DFT results

Task: estimate the LAK on r2SCAN geometries result for an O atom (neighbours Zn at 1.97 Å (which has 4 O), In at 2.15 Å (4 O), In at 2.16 Å (5 O), In at 2.44 Å (6 O); 2.57 Å from the defect) at interstitial H (charge 0; as H on metal; nearest metals Zn at 1.8 Å, Zn at 1.9 Å, In at 2.0 Å, Zn at 2.4 Å and Ga at 3.2 Å) in amorphous In-Ga-Zn-O (In:Ga:Zn = 2:1:1) (remark: a learned potential made the glass; this form is never the stable one in HSE06).
Answer: ¹⁷O isotropic hyperfine coupling constant -25.8 MHz, oxygen-17 principal hyperfine parameter A of smallest magnitude -11.4 MHz, ¹⁷O HFC tensor principal value of intermediate magnitude -11.5 MHz and largest-magnitude principal value of the ¹⁷O hyperfine tensor -54.6 MHz

Q: What does HSE06 on r2SCAN geometries give for an O atom (neighbours Ga at 1.85 Å (which has 4 O), Zn at 1.89 Å (4 O), In at 2.10 Å (4 O); 3.13 Å from the defect) at an O vacancy (charge +1; the missing O was bonded to 1 In, 1 Ga and 1 Zn; nearest metals Ga at 1.6 Å, In at 2.0 Å, Zn at 2.4 Å, Zn at 3.2 Å and Zn at 3.3 Å) in amorphous In-Ga-Zn-O (In:Ga:Zn = 1:1:2) (remark: not checked against measurements; a learned potential made the glass; this form is never the stable one in HSE06)?
A: The ¹⁷O isotropic hyperfine coupling constant is -42.0 MHz, the oxygen-17 principal hyperfine parameter A of smallest magnitude is -32.8 MHz, the ¹⁷O HFC tensor principal value of intermediate magnitude is -33.1 MHz and the largest-magnitude principal value of the ¹⁷O hyperfine tensor is -60.0 MHz.

Q: What does DFT (r2SCAN) give for an O atom (neighbours Zn at 1.93 Å (which has 4 O), Zn at 1.99 Å (4 O), Zn at 2.17 Å (4 O), In at 2.21 Å (4 O); 2.41 Å from the defect) at an O vacancy holding two H (charge +1; as two H on metals; the missing O was bonded to 2 In, 1 Ga and 1 Zn; nearest metals In at 2.1 Å, Zn at 2.2 Å, Ga at 2.3 Å, In at 2.7 Å and Zn at 3.1 Å) in amorphous InGaZnO4 (a-InGaZnO4) (remark: a learned potential made the glass; the structure isn't a minimum in HSE06; this form is never the stable one in HSE06)?
A: The ¹⁷O isotropic hyperfine coupling constant is -46.8 MHz, the oxygen-17 principal hyperfine parameter A of smallest magnitude is -22.6 MHz, the ¹⁷O HFC tensor principal value of intermediate magnitude is -22.8 MHz and the largest-magnitude principal value of the ¹⁷O hyperfine tensor is -94.9 MHz.

Task: estimate the DFT (r2SCAN) result for an O atom (neighbours Ga at 1.86 Å (which has 4 O), Ga at 1.90 Å (4 O), Ga at 1.97 Å (3 O); 2.76 Å from the defect) at an O vacancy (charge +1; the missing O was bonded to 2 Ga and 1 Zn; nearest metals Ga at 1.8 Å, Zn at 2.0 Å, Ga at 2.7 Å, Ga at 3.2 Å and Ga at 3.7 Å) in amorphous Ga-Zn oxide (Ga:Zn = 5:1) (remark: not checked against measurements; a learned potential made the glass; this form is never the stable one in HSE06).
Answer: ¹⁷O isotropic hyperfine coupling constant -81.0 MHz, oxygen-17 principal hyperfine parameter A of smallest magnitude -67.0 MHz, ¹⁷O HFC tensor principal value of intermediate magnitude -67.0 MHz and largest-magnitude principal value of the ¹⁷O hyperfine tensor -109 MHz

Q: What does HSE06 on r2SCAN geometries give for an O atom (neighbours Ga at 1.85 Å (which has 4 O), Ga at 1.89 Å (5 O), Ga at 1.91 Å (3 O); 3.06 Å from the defect) at an O vacancy (charge +1; the missing O was bonded to 3 Ga; nearest metals Ga at 1.8 Å, Ga at 2.1 Å, Ga at 3.0 Å, Ga at 3.2 Å and Ga at 3.3 Å) in amorphous Ga2O3 (a-Ga2O3) (remark: not checked against measurements; a learned potential made the glass; this form is never the stable one in HSE06)?
A: The ¹⁷O isotropic hyperfine coupling constant is -65.0 MHz, the oxygen-17 principal hyperfine parameter A of smallest magnitude is -51.5 MHz, the ¹⁷O HFC tensor principal value of intermediate magnitude is -51.7 MHz and the largest-magnitude principal value of the ¹⁷O hyperfine tensor is -91.9 MHz.

Q: What does DFT (r2SCAN) give for an O atom (neighbours Ga at 1.85 Å (which has 4 O), Zn at 1.93 Å (3 O), Ga at 2.01 Å (4 O); 2.54 Å from the defect) at an O vacancy holding one H (charge 0; as H on metal; the missing O was bonded to 2 Ga and 1 Zn; nearest metals Ga at 1.8 Å, Ga at 2.0 Å, Zn at 2.1 Å, Ga at 2.9 Å and Ga at 3.6 Å) in amorphous In-Ga-Zn-O (In:Ga:Zn = 1:4:1) (remark: not checked against measurements; a learned potential made the glass; it may ionize in a larger cell; this form is never the stable one in HSE06)?
A: The ¹⁷O isotropic hyperfine coupling constant is -109 MHz, the oxygen-17 principal hyperfine parameter A of smallest magnitude is -103 MHz, the ¹⁷O HFC tensor principal value of intermediate magnitude is -103 MHz and the largest-magnitude principal value of the ¹⁷O hyperfine tensor is -121 MHz.

Task: estimate the HSE06 on r2SCAN geometries result for an O atom (neighbours Zn at 1.92 Å (which has 4 O), Ga at 2.12 Å (4 O), In at 2.15 Å (6 O), In at 2.25 Å (6 O); 2.8 Å from the defect) at an O vacancy (charge +1; the missing O was bonded to 1 In and 2 Ga; nearest metals Ga at 1.9 Å, In at 2.6 Å, Ga at 2.8 Å, In at 3.2 Å and Ga at 3.5 Å) in amorphous In-Ga-Zn-O (In:Ga:Zn = 2:3:1) (remark: not checked against measurements; a learned potential made the glass; it may ionize in a larger cell; this form is never the stable one in HSE06).
Answer: ¹⁷O isotropic hyperfine coupling constant -93.0 MHz, oxygen-17 principal hyperfine parameter A of smallest magnitude -88.0 MHz, ¹⁷O HFC tensor principal value of intermediate magnitude -88.0 MHz and largest-magnitude principal value of the ¹⁷O hyperfine tensor -102 MHz

Q: What does LAK on r2SCAN geometries give for an O atom (neighbours Zn at 1.88 Å (which has 4 O), Zn at 2.04 Å (4 O), In at 2.24 Å (6 O), In at 2.25 Å (5 O); 2.37 Å from the defect) at interstitial H (charge 0; as H on metal; nearest metals Zn at 1.8 Å, Zn at 2.0 Å, In at 2.3 Å, In at 3.0 Å and Zn at 3.1 Å) in amorphous In-Zn oxide (In:Zn = 1:3) (remark: a learned potential made the glass; the structure isn't a minimum in HSE06; this form is never the stable one in HSE06)?
A: The ¹⁷O isotropic hyperfine coupling constant is -36.9 MHz, the oxygen-17 principal hyperfine parameter A of smallest magnitude is -23.7 MHz, the ¹⁷O HFC tensor principal value of intermediate magnitude is -24.0 MHz and the largest-magnitude principal value of the ¹⁷O hyperfine tensor is -63.0 MHz.

Q: What does DFT (r2SCAN) give for an O atom (neighbours Ga at 1.86 Å (which has 5 O), Ga at 1.94 Å (5 O), Zn at 1.99 Å (5 O), Zn at 2.16 Å (5 O); 2.51 Å from the defect) at interstitial H (charge 0; as H on metal; nearest metals Zn at 1.7 Å, Zn at 2.4 Å, Ga at 2.6 Å, Zn at 2.9 Å and Ga at 3.0 Å) in amorphous Ga-Zn oxide (Ga:Zn = 1:1) (remark: a learned potential made the glass; this form is never the stable one in HSE06)?
A: The ¹⁷O isotropic hyperfine coupling constant is -36.4 MHz, the oxygen-17 principal hyperfine parameter A of smallest magnitude is -19.7 MHz, the ¹⁷O HFC tensor principal value of intermediate magnitude is -19.9 MHz and the largest-magnitude principal value of the ¹⁷O hyperfine tensor is -69.5 MHz.

Task: estimate the LAK on r2SCAN geometries result for an O atom (neighbours Ga at 1.84 Å (which has 3 O), Zn at 1.89 Å (4 O), Zn at 2.01 Å (4 O), Zn at 2.41 Å (4 O); 2.44 Å from the defect) at an O vacancy (charge +1; the missing O was bonded to 1 Ga and 3 Zn; nearest metals Ga at 1.7 Å, Zn at 1.9 Å, Zn at 2.2 Å, Zn at 2.7 Å and Zn at 3.3 Å) in amorphous Ga-Zn-O with Ga:Zn = 1:5 (remark: not checked against measurements; a learned potential made the glass; the structure isn't a minimum in HSE06; this form is never the stable one in HSE06).
Answer: ¹⁷O isotropic hyperfine coupling constant -27.8 MHz, oxygen-17 principal hyperfine parameter A of smallest magnitude -15.7 MHz, ¹⁷O HFC tensor principal value of intermediate magnitude -15.9 MHz and largest-magnitude principal value of the ¹⁷O hyperfine tensor -51.8 MHz

Q: What does LAK on r2SCAN geometries give for an O atom (neighbours Zn at 1.97 Å (which has 4 O), In at 2.09 Å (3 O), In at 2.31 Å (6 O), In at 2.40 Å (5 O); 3.37 Å from the defect) at an O vacancy holding one H (charge 0; as H on metal; the missing O was bonded to 3 In; nearest metals In at 1.7 Å, Zn at 2.4 Å, In at 2.5 Å, Zn at 2.5 Å and Zn at 3.2 Å) in amorphous In-Zn oxide (In:Zn = 2:1) (remark: not checked against measurements; a learned potential made the glass; the structure isn't a minimum in HSE06; it may ionize in a larger cell; this form is never the stable one in HSE06)?
A: The ¹⁷O isotropic hyperfine coupling constant is -27.5 MHz, the oxygen-17 principal hyperfine parameter A of smallest magnitude is -15.5 MHz, the ¹⁷O HFC tensor principal value of intermediate magnitude is -15.6 MHz and the largest-magnitude principal value of the ¹⁷O hyperfine tensor is -51.4 MHz.

Q: What does HSE06 on r2SCAN geometries give for an O atom (neighbours Ga at 1.84 Å (which has 3 O), Zn at 1.97 Å (4 O), In at 2.11 Å (5 O), In at 2.63 Å (6 O); 2.82 Å from the defect) at an O vacancy (charge +1; the missing O was bonded to 1 In, 1 Ga and 1 Zn; nearest metals Ga at 1.7 Å, In at 2.0 Å, Zn at 2.3 Å, In at 3.2 Å and Zn at 3.4 Å) in amorphous In-Ga-Zn-O (In:Ga:Zn = 4:2:3) (remark: not checked against measurements; a learned potential made the glass; this form is never the stable one in HSE06)?
A: The ¹⁷O isotropic hyperfine coupling constant is -18.5 MHz, the oxygen-17 principal hyperfine parameter A of smallest magnitude is -7.9 MHz, the ¹⁷O HFC tensor principal value of intermediate magnitude is -8.3 MHz and the largest-magnitude principal value of the ¹⁷O hyperfine tensor is -39.3 MHz.

Task: estimate the HSE06 on r2SCAN geometries result for an O atom (neighbours Zn at 1.99 Å (which has 4 O), Zn at 2.06 Å (5 O), In at 2.10 Å (5 O), In at 2.19 Å (4 O); 3.26 Å from the defect) at an O vacancy (charge +1; the missing O was bonded to 2 In and 2 Zn; nearest metals In at 2.0 Å, Zn at 2.1 Å, In at 2.5 Å, Zn at 2.6 Å and Zn at 3.4 Å) in amorphous In-Zn oxide (In:Zn = 1:5) (remark: not checked against measurements; a learned potential made the glass; it may ionize in a larger cell; this form is never the stable one in HSE06).
Answer: ¹⁷O isotropic hyperfine coupling constant -93.0 MHz, oxygen-17 principal hyperfine parameter A of smallest magnitude -82.0 MHz, ¹⁷O HFC tensor principal value of intermediate magnitude -82.0 MHz and largest-magnitude principal value of the ¹⁷O hyperfine tensor -113 MHz

Q: What does LAK on r2SCAN geometries give for an O atom (neighbours Ga at 2.06 Å (which has 4 O), In at 2.12 Å (6 O), In at 2.27 Å (5 O), In at 2.29 Å (7 O); 3.04 Å from the defect) at an O vacancy (charge +1; the missing O was bonded to 1 In and 2 Ga; nearest metals Ga at 1.7 Å, Ga at 1.8 Å, In at 2.5 Å, In at 3.5 Å and In at 3.8 Å) in amorphous In-Ga-O with In:Ga = 1:1 (remark: not checked against measurements; a learned potential made the glass; this form is never the stable one in HSE06)?
A: The ¹⁷O isotropic hyperfine coupling constant is -46.0 MHz, the oxygen-17 principal hyperfine parameter A of smallest magnitude is -36.4 MHz, the ¹⁷O HFC tensor principal value of intermediate magnitude is -36.5 MHz and the largest-magnitude principal value of the ¹⁷O hyperfine tensor is -65.2 MHz.

Task: estimate the LAK on r2SCAN geometries result for an O atom (neighbours Ga at 1.84 Å (which has 3 O), Ga at 1.93 Å (5 O), In at 2.14 Å (5 O); 5.65 Å from the defect) at an O vacancy holding one H (charge 0; as H on metal; the missing O was bonded to 1 Ga and 3 Zn; nearest metals Ga at 1.8 Å, Zn at 2.0 Å, Zn at 2.0 Å, Zn at 2.6 Å and In at 3.3 Å) in amorphous In-Ga-Zn-O (In:Ga:Zn = 1:3:6) (remark: not checked against measurements; a learned potential made the glass; this form is never the stable one in HSE06).
Answer: ¹⁷O isotropic hyperfine coupling constant -55.8 MHz, oxygen-17 principal hyperfine parameter A of smallest magnitude -40.4 MHz, ¹⁷O HFC tensor principal value of intermediate magnitude -41.0 MHz and largest-magnitude principal value of the ¹⁷O hyperfine tensor -86.0 MHz

Task: estimate the DFT (r2SCAN) result for an O atom (neighbours Ga at 1.86 Å (which has 4 O), Ga at 1.91 Å (4 O), Ga at 2.04 Å (4 O); 2.67 Å from the defect) at an O vacancy holding one H (charge 0; as H on metal; the missing O was bonded to 2 In and 1 Ga; nearest metals In at 1.8 Å, Ga at 1.9 Å, In at 2.4 Å, Ga at 3.2 Å and Ga at 3.3 Å) in amorphous In-Ga-O with In:Ga = 1:2 (remark: not checked against measurements; a learned potential made the glass; it may ionize in a larger cell; this form is never the stable one in HSE06).
Answer: ¹⁷O isotropic hyperfine coupling constant -54.4 MHz, oxygen-17 principal hyperfine parameter A of smallest magnitude -47.4 MHz, ¹⁷O HFC tensor principal value of intermediate magnitude -47.7 MHz and largest-magnitude principal value of the ¹⁷O hyperfine tensor -68.0 MHz

Task: estimate the HSE06 on r2SCAN geometries result for an O atom (neighbours Zn at 1.92 Å (which has 4 O), Zn at 1.96 Å (5 O), Zn at 1.97 Å (4 O), Ga at 2.21 Å (4 O); 2.95 Å from the defect) at an O vacancy (charge +1; the missing O was bonded to 1 Ga and 2 Zn; nearest metals Ga at 1.7 Å, Zn at 1.9 Å, Zn at 2.3 Å, Ga at 3.0 Å and Ga at 3.5 Å) in amorphous Ga-Zn-O with Ga:Zn = 1:2 (remark: not checked against measurements; a learned potential made the glass; this form is never the stable one in HSE06).
Answer: ¹⁷O isotropic hyperfine coupling constant -53.4 MHz, oxygen-17 principal hyperfine parameter A of smallest magnitude -42.8 MHz, ¹⁷O HFC tensor principal value of intermediate magnitude -43.0 MHz and largest-magnitude principal value of the ¹⁷O hyperfine tensor -74.5 MHz

Task: estimate the DFT (r2SCAN) result for an O atom (neighbours In at 2.06 Å (which has 4 O), In at 2.14 Å (5 O), In at 2.30 Å (6 O), In at 2.41 Å (6 O); 2.82 Å from the defect) at an O vacancy (charge +1; the missing O was bonded to 3 In; nearest metals In at 2.1 Å, In at 2.3 Å, In at 2.4 Å, In at 2.8 Å and Ga at 3.7 Å) in amorphous In-Ga-O with In:Ga = 3:1 (remark: not checked against measurements; a learned potential made the glass; it may ionize in a larger cell; this form is never the stable one in HSE06).
Answer: ¹⁷O isotropic hyperfine coupling constant -71.0 MHz, oxygen-17 principal hyperfine parameter A of smallest magnitude -60.0 MHz, ¹⁷O HFC tensor principal value of intermediate magnitude -60.0 MHz and largest-magnitude principal value of the ¹⁷O hyperfine tensor -94.0 MHz

Q: What does HSE06 on r2SCAN geometries give for an O atom (neighbours Zn at 1.94 Å (which has 5 O), In at 2.06 Å (5 O), In at 2.17 Å (4 O), Zn at 2.29 Å (5 O); 3.17 Å from the defect) at an O vacancy (charge +1; the missing O was bonded to 2 In and 2 Zn; nearest metals In at 1.7 Å, Zn at 2.2 Å, Zn at 2.5 Å, In at 2.6 Å and Zn at 2.9 Å) in amorphous In-Zn oxide (In:Zn = 1:2) (remark: not checked against measurements; a learned potential made the glass; it may ionize in a larger cell; this form is never the stable one in HSE06)?
A: The ¹⁷O isotropic hyperfine coupling constant is -43.5 MHz, the oxygen-17 principal hyperfine parameter A of smallest magnitude is -27.4 MHz, the ¹⁷O HFC tensor principal value of intermediate magnitude is -27.6 MHz and the largest-magnitude principal value of the ¹⁷O hyperfine tensor is -75.4 MHz.

Q: What does HSE06 on r2SCAN geometries give for an O atom (neighbours Ga at 1.86 Å (which has 4 O), Ga at 1.89 Å (3 O), Ga at 1.97 Å (4 O); 2.46 Å from the defect) at an O vacancy (charge +1; the missing O was bonded to 2 Ga and 2 Zn; nearest metals Ga at 1.8 Å, Ga at 2.0 Å, Zn at 2.5 Å, Zn at 2.5 Å and Zn at 2.8 Å) in amorphous Ga-Zn-O with Ga:Zn = 2:1 (remark: not checked against measurements; a learned potential made the glass; this form is never the stable one in HSE06)?
A: The ¹⁷O isotropic hyperfine coupling constant is -177 MHz, the oxygen-17 principal hyperfine parameter A of smallest magnitude is -165 MHz, the ¹⁷O HFC tensor principal value of intermediate magnitude is -166 MHz and the largest-magnitude principal value of the ¹⁷O hyperfine tensor is -200 MHz.

Task: estimate the DFT (r2SCAN) result for an O atom (neighbours Zn at 1.96 Å (which has 4 O), In at 2.06 Å (5 O), In at 2.20 Å (6 O), In at 2.23 Å (4 O); 2.74 Å from the defect) at an O vacancy (charge +1; the missing O was bonded to 2 In and 2 Zn; nearest metals Zn at 2.0 Å, In at 2.0 Å, In at 2.4 Å, Zn at 2.8 Å and In at 3.4 Å) in amorphous In-Ga-Zn-O (In:Ga:Zn = 2:1:3) (remark: not checked against measurements; a learned potential made the glass; it may ionize in a larger cell; this form is never the stable one in HSE06).
Answer: ¹⁷O isotropic hyperfine coupling constant -52.1 MHz, oxygen-17 principal hyperfine parameter A of smallest magnitude -42.1 MHz, ¹⁷O HFC tensor principal value of intermediate magnitude -42.4 MHz and largest-magnitude principal value of the ¹⁷O hyperfine tensor -71.9 MHz

Q: What does DFT (r2SCAN) give for an O atom (neighbours Ga at 1.84 Å (which has 3 O), Zn at 1.94 Å (4 O), In at 2.07 Å (5 O); 2.95 Å from the defect) at an O vacancy holding one H (charge 0; as H on metal; the missing O was bonded to 3 Ga; nearest metals Ga at 1.8 Å, Ga at 1.8 Å, Ga at 2.0 Å, Ga at 3.5 Å and Zn at 3.5 Å) in amorphous In-Ga-Zn-O (In:Ga:Zn = 1:3:2) (remark: not checked against measurements; a learned potential made the glass; it may ionize in a larger cell; this form is never the stable one in HSE06)?
A: The ¹⁷O isotropic hyperfine coupling constant is -51.1 MHz, the oxygen-17 principal hyperfine parameter A of smallest magnitude is -42.3 MHz, the ¹⁷O HFC tensor principal value of intermediate magnitude is -42.5 MHz and the largest-magnitude principal value of the ¹⁷O hyperfine tensor is -68.6 MHz.

Task: estimate the DFT (r2SCAN) result for an O atom (neighbours Ga at 1.85 Å (which has 4 O), Zn at 2.00 Å (4 O), In at 2.11 Å (6 O); 2.42 Å from the defect) at interstitial H (charge 0; as H on metal; nearest metals Zn at 1.7 Å, In at 2.2 Å, Zn at 2.6 Å, Ga at 3.0 Å and Ga at 3.2 Å) in amorphous In-Ga-Zn-O (In:Ga:Zn = 5:1:3) (remark: a learned potential made the glass; the structure isn't a minimum in HSE06; this form is never the stable one in HSE06).
Answer: ¹⁷O isotropic hyperfine coupling constant -34.1 MHz, oxygen-17 principal hyperfine parameter A of smallest magnitude -13.3 MHz, ¹⁷O HFC tensor principal value of intermediate magnitude -13.9 MHz and largest-magnitude principal value of the ¹⁷O hyperfine tensor -75.2 MHz

Q: What does HSE06 on r2SCAN geometries give for an O atom (neighbours Zn at 2.06 Å (which has 4 O), Zn at 2.15 Å (5 O), In at 2.18 Å (6 O), In at 2.28 Å (5 O); 2.84 Å from the defect) at an O vacancy (charge +1; the missing O was bonded to 2 In and 1 Zn; nearest metals In at 1.9 Å, In at 2.0 Å, Zn at 2.1 Å, Zn at 3.4 Å and Zn at 3.4 Å) in amorphous In-Zn oxide (In:Zn = 1:1) (remark: not checked against measurements; a learned potential made the glass; it may ionize in a larger cell; this form is never the stable one in HSE06)?
A: The ¹⁷O isotropic hyperfine coupling constant is -79.0 MHz, the oxygen-17 principal hyperfine parameter A of smallest magnitude is -66.0 MHz, the ¹⁷O HFC tensor principal value of intermediate magnitude is -67.0 MHz and the largest-magnitude principal value of the ¹⁷O hyperfine tensor is -105 MHz.

Task: estimate the DFT (r2SCAN) result for an O atom (neighbours Ga at 1.81 Å (which has 4 O), Zn at 1.90 Å (3 O), In at 2.04 Å (5 O); 3.02 Å from the defect) at an O vacancy (charge +1; the missing O was bonded to 1 Ga and 3 Zn; nearest metals Zn at 1.8 Å, Zn at 1.8 Å, Zn at 2.1 Å, Ga at 2.7 Å and In at 3.5 Å) in amorphous In-Ga-Zn oxide (In:Ga:Zn = 1:2:1) (remark: not checked against measurements; a learned potential made the glass; it may ionize in a larger cell; this form is never the stable one in HSE06).
Answer: ¹⁷O isotropic hyperfine coupling constant -67.3 MHz, oxygen-17 principal hyperfine parameter A of smallest magnitude -61.5 MHz, ¹⁷O HFC tensor principal value of intermediate magnitude -61.7 MHz and largest-magnitude principal value of the ¹⁷O hyperfine tensor -78.7 MHz